Calculated properties

compound	space group	case	functional	remark	E_f [eV]
Yb₄Os₇Ge₆	Im3̄m, cubic	neutral boron interstitial, 34-atom cell, from the pure elements	HSE	doubtful: it includes the strain energy of another functional's geometry	0.68
La2ScPdO6	C2/m	neutral O vacancy (3-fold site), 30-atom cell, from the pure elements	r²SCAN	-	2.44
SrMg9Pd3	P-1	neutral Mg vacancy (next to 7 Mg and 3 Pd), 26-atom cell, from the pure elements	PET-OMat-S (machine-learned potential)	-	0.98
TaFePt₂	P4/mmm, tetragonal	neutral platinum-on-iron antisite, 32-atom cell, from the pure elements	r²SCAN	doubtful	-0.50
Y₂Au₂Si₃	P2₁/m, monoclinic	neutral gold-on-silicon antisite (3-fold site), 28-atom cell, from the pure elements	HSE	doubtful: it includes the strain energy of another functional's geometry	-0.37
LiLa₂AuO₂Te₂	P4̄m2, tetragonal	neutral lanthanum-on-gold antisite, 32-atom cell, from the pure elements	HSE	doubtful: it includes the strain energy of another functional's geometry	-0.43
CuGa₅O₈	F4̄3m, cubic	neutral missing gallium atom (6-fold site), 28-atom cell, from the pure elements	SevenNet-l3i5 (machine-learned potential)	-	4.03
Y₂Pt₃AlSi₄	P4̄m2, tetragonal	neutral platinum-on-yttrium antisite, 30-atom cell, from the pure elements	r²SCAN	-	3.41
Ca₂SnBiO₆	R3, rhombohedral	neutral bismuth-on-calcium antisite (site 1 of 2), 30-atom cell, from the pure elements	HSE	doubtful: it includes the strain energy of another functional's geometry	3.27
Ga3Al3NAs5	Pm	neutral N-on-Ga antisite (site 1 of 3), 24-atom cell, from the pure elements	r²SCAN-L	doubtful: it includes the strain energy of another functional's geometry	3.92
Au₅Cu	P6̄2m, hexagonal	neutral oxygen interstitial, 36-atom cell, Cu-rich	r²SCAN	-	0.71
Rb₂ThPbS₄	P2/m, monoclinic	neutral missing sulfur atom (next to 2 Pb, 3 Rb and 1 Th), 32-atom cell, from the pure elements	r²SCAN+rVV10	-	4.11